GdAu(110) slab (Pm-3m) / r2SCAN / E_vac − E_F 3.3 eV
V3B2(111) slab (P4/mbm) / r2SCAN / E_vac − E_F 4.6 eV
ScZr4N4 (I4/m), (110) surface / r2SCAN / E_vac − E_F 2.6 eV
Hf3RhO (Cmcm), (010) surface / r2SCAN / E_vac − E_F 3.7 eV
Zr2Co(100) slab (I4/mcm) / r2SCAN / E_vac − E_F 3.7 eV
SrPdPtAs2(30-2) slab (P2_1/c) / r²SCAN+rVV10 / E_vac − E_F 3.9 eV
GdIr(110) slab (Cmcm) / r2SCAN / E_vac − E_F 2.4 eV
Lu5In3 (P63/mcm), (10-11) surface / r2SCAN / E_vac − E_F 3.4 eV
Sr3PtZn3(20-1) slab (C2/m) / r2SCAN / E_vac − E_F 2.3 eV
beta-MoB (Cmcm), (130) surface / r2SCAN / E_vac − E_F 4.7 eV
La2MgIn8(112) slab (P4/mmm) / r2SCAN / E_vac − E_F 3.6 eV
Rh2Cu (P-3m1), (10-10) surface / r2SCAN / E_vac − E_F 4.8 eV
MgNiTe2(10-11) slab (P-3m1) / r2SCAN / E_vac − E_F 5.1 eV
Sr6Bi3O(110) slab (Cmc2_1) / r²SCAN+rVV10 / E_vac − E_F 2.7 eV
MgPb2Bi2(010) slab (Cmc2_1) / r²SCAN+rVV10 / E_vac − E_F 4.0 eV
κ-phase Hf9W4Co(0001) slab, NSP calculation / r2SCAN / E_vac − E_F 3.2 eV
hexagonal ZrO (P-62m), (10-11) surface / r2SCAN / E_vac − E_F 3.1 eV
NbMn(110) slab (Pm-3m), NSP calculation / r2SCAN / E_vac − E_F 4.5 eV
Ca5Ag2Bi (I4/mcm), (112) surface / r2SCAN / E_vac − E_F 2.7 eV
Ti4Al3(10-11) slab (P6/mmm) / r2SCAN / E_vac − E_F 4.0 eV
Sc4N3(01-18) slab (R-3m) / r2SCAN / E_vac − E_F 2.5 eV
Ca5Au2 (C2/c), (111) surface / r²SCAN+rVV10 / E_vac − E_F 2.8 eV
Nb5W3 (P4/mmm), (110) surface / r2SCAN / E_vac − E_F 4.6 eV
anti-CdI2-type Ta2C(01-12) slab / r2SCAN / E_vac − E_F 3.7 eV
K2Cr3Te6(10-1) slab (C2/m) / r²SCAN+rVV10 / E_vac − E_F 4.5 eV
Ca8N5 (C2/m), (110) surface / r2SCAN / E_vac − E_F 2.0 eV
Ca2Pt2In(010) slab (C2/c) / r2SCAN / E_vac − E_F 3.4 eV
ReNi2 (Immm), (013) surface, no spin / r2SCAN / E_vac − E_F 5.4 eV
Nb4ZnSi(001) slab (P4/mcc) / r2SCAN / E_vac − E_F 4.5 eV
L12 Ni3Pt(111) slab (Pm-3m) / r2SCAN / E_vac − E_F 4.9 eV
Ti3SnC2 MAX phase (P63/mmc), (10-10) surface / r2SCAN / E_vac − E_F 3.9 eV
La4CoSn(60-1) slab (C2/m) / r2SCAN / E_vac − E_F 3.0 eV